First-principles data

scalar-relativistic CCSD(T) predicts that the isolated neutral Na–Ni diatomic system (ΔE = E<sub>pair</sub> − ΣE_atom, lowest electronic state identified) (remark: not checked against measurements; less sure, as one determinant describes the pair poorly) has an interaction energy (1 Å apart) of 47.41 eV.

scalar-relativistic CCSD(T) predicts that the isolated neutral V–As diatomic system (ΔE = E<sub>pair</sub> − ΣE_atom, lowest electronic state identified) (remark: not checked against measurements) has an interaction energy (0.6 Å apart) of 697.0 eV, an interaction energy (0.7 Å apart) of 420.0 eV, an interaction energy (0.8 Å apart) of 265.0 eV, an interaction energy (0.9 Å apart) of 168.5 eV, an interaction energy (1 Å apart) of 107.0 eV and an interaction energy (1.1 Å apart) of 67.86 eV.

scalar-relativistic MP2 gives the isolated neutral Al–Si diatomic system (ΔE = E<sub>pair</sub> − ΣE_atom, lowest electronic state identified) (remark: not checked against measurements) an interaction energy (0.9 Å apart) of 72.03 eV, an interaction energy (1 Å apart) of 49.22 eV, an interaction energy (1.1 Å apart) of 34.57 eV, an interaction energy (1.2 Å apart) of 24.57 eV, an interaction energy (1.3 Å apart) of 17.26 eV and an interaction energy (1.4 Å apart) of 11.55 eV.

scalar-relativistic LDA predicts that the isolated neutral Pd–Pb diatomic system (ΔE = E<sub>pair</sub> − ΣE_atom, lowest electronic state identified) (remark: not checked against measurements) has an interaction energy (0.9 Å apart) of 493.6 eV, an interaction energy (1 Å apart) of 313.3 eV and an interaction energy (1.1 Å apart) of 202.0 eV.

scalar-relativistic CCSD(T) predicts that the isolated neutral Mg–Rb diatomic system (ΔE = E<sub>pair</sub> − ΣE_atom, lowest electronic state identified) (remark: not checked against measurements) has an interaction energy (0.7 Å apart) of 321.3 eV, an interaction energy (0.8 Å apart) of 202.1 eV, an interaction energy (0.9 Å apart) of 135.3 eV, an interaction energy (1 Å apart) of 94.77 eV, an interaction energy (1.1 Å apart) of 67.68 eV and an interaction energy (1.2 Å apart) of 48.58 eV.

scalar-relativistic CCSD(T) gives the isolated neutral Rb–Lu diatomic system (ΔE = E<sub>pair</sub> − ΣE_atom, lowest electronic state identified) (remark: not checked against measurements) an interaction energy (1 Å apart) of 219.3 eV, an interaction energy (1.1 Å apart) of 145.1 eV, an interaction energy (1.2 Å apart) of 97.16 eV, an interaction energy (1.3 Å apart) of 66.33 eV, an interaction energy (1.4 Å apart) of 46.20 eV and an interaction energy (1.5 Å apart) of 32.72 eV.

scalar-relativistic r²SCAN predicts that an isolated pair of neutral Ne and Se atoms (lowest electronic state found, relative to the separate atoms) (remark: not checked against measurements) has an interaction energy (1 Å apart) of 51.70 eV, an interaction energy (1.1 Å apart) of 32.02 eV, an interaction energy (1.2 Å apart) of 20.34 eV, an interaction energy (1.3 Å apart) of 13.26 eV, an interaction energy (1.4 Å apart) of 8.889 eV and an interaction energy (1.5 Å apart) of 6.156 eV.

scalar-relativistic ωB97M-V gives the isolated neutral He–Mo diatomic system (ΔE = E<sub>pair</sub> − ΣE_atom, lowest electronic state identified) (remark: not checked against measurements) an interaction energy (2.2 Å apart) of 0.403 eV, an interaction energy (2.4 Å apart) of 0.272 eV, an interaction energy (2.6 Å apart) of 0.188 eV, an interaction energy (2.8 Å apart) of 0.130 eV and an interaction energy (3 Å apart) of 0.089 eV.

scalar-relativistic Hartree-Fock predicts that the isolated neutral Si–Zr diatomic system (ΔE = E<sub>pair</sub> − ΣE_atom, lowest electronic state identified) (remark: not checked against measurements) has an interaction energy (1.1 Å apart) of 75.50 eV, an interaction energy (1.2 Å apart) of 49.49 eV, an interaction energy (1.3 Å apart) of 32.49 eV, an interaction energy (1.4 Å apart) of 21.58 eV, an interaction energy (1.5 Å apart) of 14.22 eV and an interaction energy (1.6 Å apart) of 9.089 eV.

scalar-relativistic CCSD(T) predicts that the isolated neutral H–Sn diatomic system (ΔE = E<sub>pair</sub> − ΣE_atom, lowest electronic state identified) (remark: not checked against measurements) has an interaction energy (0.05 Å apart) of 9350.0 eV, an interaction energy (0.07 Å apart) of 5837.4 eV, an interaction energy (0.1 Å apart) of 3391.1 eV, an interaction energy (0.125 Å apart) of 2343.2 eV, an interaction energy (0.15 Å apart) of 1706.4 eV and an interaction energy (0.2 Å apart) of 1014.7 eV.

scalar-relativistic PBE0 gives the isolated neutral Sb–Ir diatomic system (ΔE = E<sub>pair</sub> − ΣE_atom, lowest electronic state identified) (remark: not checked against measurements; lacks spin-orbit coupling, which matters here) an interaction energy (1.1 Å apart) of 199.6 eV, an interaction energy (1.2 Å apart) of 128.7 eV, an interaction energy (1.3 Å apart) of 83.19 eV, an interaction energy (1.4 Å apart) of 52.68 eV, an interaction energy (1.5 Å apart) of 32.13 eV and an interaction energy (1.6 Å apart) of 18.74 eV.

scalar-relativistic CCSD(T) predicts that an isolated pair of neutral Ar and I atoms (lowest electronic state found, relative to the separate atoms) (remark: not checked against measurements) has an interaction energy (2.6 Å apart) of 0.751 eV, an interaction energy (2.8 Å apart) of 0.351 eV, an interaction energy (3 Å apart) of 0.149 eV, an interaction energy (3.25 Å apart) of 0.034 eV and an interaction energy (3.5 Å apart) of -0.009 eV.

scalar-relativistic MP2 predicts that the isolated neutral Cr–Ta diatomic system (ΔE = E<sub>pair</sub> − ΣE_atom, lowest electronic state identified) (remark: not checked against measurements; lacks spin-orbit coupling, which matters here; less sure, as one determinant describes the pair poorly; far from CCSD(T), as second order isn't enough) has an interaction energy (1.4 Å apart) of 2.209 eV, an interaction energy (1.5 Å apart) of -4.808 eV and an interaction energy (1.6 Å apart) of -8.701 eV.

scalar-relativistic PBE0 gives the isolated neutral Y–Rh diatomic system (ΔE = E<sub>pair</sub> − ΣE_atom, lowest electronic state identified) (remark: not checked against measurements) an interaction energy (0.7 Å apart) of 860.0 eV, an interaction energy (0.8 Å apart) of 517.6 eV, an interaction energy (0.9 Å apart) of 307.0 eV, an interaction energy (1 Å apart) of 182.5 eV, an interaction energy (1.1 Å apart) of 109.1 eV and an interaction energy (1.2 Å apart) of 64.95 eV.

scalar-relativistic ωB97M-V predicts that a pair of neutral Cd atoms in vacuum (ΔE = E<sub>pair</sub> − ΣE_atom, lowest electronic state identified) (remark: not checked against measurements) has an interaction energy (0.35 Å apart) of 8845.3 eV, an interaction energy (0.4 Å apart) of 6102.0 eV, an interaction energy (0.45 Å apart) of 4409.9 eV, an interaction energy (0.5 Å apart) of 3286.0 eV, an interaction energy (0.6 Å apart) of 1875.8 eV and an interaction energy (0.7 Å apart) of 1075.8 eV.

scalar-relativistic PBE0 gives the isolated neutral Al–Sr diatomic system (ΔE = E<sub>pair</sub> − ΣE_atom, lowest electronic state identified) (remark: not checked against measurements) an interaction energy (1.8 Å apart) of 6.983 eV, an interaction energy (2 Å apart) of 3.665 eV, an interaction energy (2.2 Å apart) of 1.677 eV, an interaction energy (2.4 Å apart) of 0.524 eV, an interaction energy (2.6 Å apart) of -0.070 eV and an interaction energy (2.8 Å apart) of -0.296 eV.

scalar-relativistic PBE0 predicts that the isolated neutral Ne–Ba diatomic system (ΔE = E<sub>pair</sub> − ΣE_atom, lowest electronic state identified) (remark: not checked against measurements) has an interaction energy (0.6 Å apart) of 622.1 eV, an interaction energy (0.7 Å apart) of 384.5 eV, an interaction energy (0.8 Å apart) of 235.9 eV, an interaction energy (0.9 Å apart) of 145.8 eV, an interaction energy (1 Å apart) of 92.59 eV and an interaction energy (1.1 Å apart) of 60.86 eV.

scalar-relativistic r²SCAN predicts that the isolated neutral Si–Au diatomic system (ΔE = E<sub>pair</sub> − ΣE_atom, lowest electronic state identified) (remark: not checked against measurements) has an interaction energy (2 Å apart) of -2.916 eV.

scalar-relativistic CCSD(T) gives the isolated neutral Ti–Ge diatomic system (ΔE = E<sub>pair</sub> − ΣE_atom, lowest electronic state identified) (remark: not checked against measurements; less sure, as one determinant describes the pair poorly) an interaction energy (1.3 Å apart) of 27.17 eV and an interaction energy (1.4 Å apart) of 17.44 eV.

scalar-relativistic LDA gives the isolated neutral O–Hf diatomic system (ΔE = E<sub>pair</sub> − ΣE_atom, lowest electronic state identified) (remark: not checked against measurements) an interaction energy (0.5 Å apart) of 838.7 eV, an interaction energy (0.6 Å apart) of 455.4 eV and an interaction energy (0.7 Å apart) of 250.3 eV.

scalar-relativistic CCSD(T) gives the isolated neutral Cd–I diatomic system (ΔE = E<sub>pair</sub> − ΣE_atom, lowest electronic state identified) (remark: not checked against measurements) an interaction energy (1.6 Å apart) of 22.57 eV, an interaction energy (1.8 Å apart) of 9.383 eV, an interaction energy (2 Å apart) of 3.231 eV, an interaction energy (2.2 Å apart) of 0.429 eV, an interaction energy (2.4 Å apart) of -0.725 eV and an interaction energy (2.6 Å apart) of -1.067 eV.

scalar-relativistic r²SCAN predicts that the isolated neutral In–Hf diatomic system (ΔE = E<sub>pair</sub> − ΣE_atom, lowest electronic state identified) (remark: not checked against measurements; lacks spin-orbit coupling, which matters here) has an interaction energy (1.1 Å apart) of 168.7 eV, an interaction energy (1.2 Å apart) of 110.9 eV, an interaction energy (1.3 Å apart) of 73.66 eV, an interaction energy (1.4 Å apart) of 49.39 eV, an interaction energy (1.5 Å apart) of 33.29 eV and an interaction energy (1.6 Å apart) of 22.37 eV.

scalar-relativistic PBE0 gives the isolated neutral Li–W diatomic system (ΔE = E<sub>pair</sub> − ΣE_atom, lowest electronic state identified) (remark: not checked against measurements) an interaction energy (0.125 Å apart) of 9298.9 eV, an interaction energy (0.15 Å apart) of 6631.4 eV, an interaction energy (0.2 Å apart) of 3663.6 eV, an interaction energy (0.25 Å apart) of 2219.9 eV, an interaction energy (0.3 Å apart) of 1447.4 eV and an interaction energy (0.35 Å apart) of 990.1 eV.

scalar-relativistic Hartree-Fock gives an isolated pair of neutral Zn and La atoms (lowest electronic state found, relative to the separate atoms) (remark: not checked against measurements) an interaction energy (1.3 Å apart) of 53.50 eV, an interaction energy (1.4 Å apart) of 37.37 eV, an interaction energy (1.5 Å apart) of 26.46 eV, an interaction energy (1.6 Å apart) of 19.00 eV, an interaction energy (1.8 Å apart) of 10.16 eV and an interaction energy (2 Å apart) of 5.478 eV.